DFT results

PBEsol ΔSCF on r2SCAN geometries predicts that a Ti atom (bonded to 1 C at 2.13 Å, 1 O at 2.41 Å and 4 Al at 2.76 to 3.10 Å; bonded to the added O; in the electrode's outer plane) at interstitial O (2.1 Å into the monoclinic HfO2(001) from the electrode's outer plane) in a stack of monoclinic HfO2(001) between Ti3AlC(001) electrodes (remark: atoms' shifts narrowly missed their lab check; one small model of the interface; includes a wider rearrangement of the stack; the stack's own moments are left out) has a Ti 2p CLS vs. the same atom with the defect absent of 0.02 eV, an initial-state Ti 2p binding energy shift relative to the same atom in the defect-free structure of 0.05 eV and a final-state component of the Ti 2p CLS vs. the same atom in the defect-free cell of -0.03 eV.
ωB97M-V//r2SCAN+rVV10 predicts that the reaction Hf(CH3COO)* + CH3COOH(g) → Hf(CH3COO)2* + H* (on O) at a top Hf atom (originally bonded to 6 O) on clean (-111)-oriented slab of monoclinic HfO2 (1.31 nm² supercell) (remark: not checked against measurements; a state may be metastable) has a ligand-uptake reaction energy of -2.23 eV.